Q: What does r2SCAN+rVV10 give for AsO2 (space group Pnma) (at 300 K)?
A: The frequency below which heat is carried in 100 nm grains (50%) is 69 cm-1 and the frequency below which heat is carried in 100 nm grains (90%) is 297 cm-1.

Q: What does HSE06 + SOC give for electrons in the conduction band of hexagonal Ca3(BO3)As (space group No. 194)?
A: The highest power factor over relaxation time (with a coefficient of at least 100 microvolt per K, 300 K) is 2.4 ×10¹⁰ W/(m K² s) and the highest power factor over relaxation time (with a coefficient of at least 100 microvolt per K, 600 K) is 37 ×10¹⁰ W/(m K² s).

Task: estimate the r2SCAN+U and PBEsol+U result for NiGaF6 (space group R-3).
Answer: strongest infrared line 542 cm-1, strongest infrared line's intensity 1034 km/mol, total infrared intensity 2827 km/mol and highest polar longitudinal frequency 640 cm-1

Task: estimate the r2SCAN result for BaNbVO6 (space group P3).
Answer: largest longitudinal e 0.56 C/m², largest longitudinal d 9.3 pC/N, largest shear d 18.3 pC/N, size of hydrostatic d 3.8 pC/N, largest longitudinal g 47.4 mV m/N and largest thickness coupling k2 1.4 %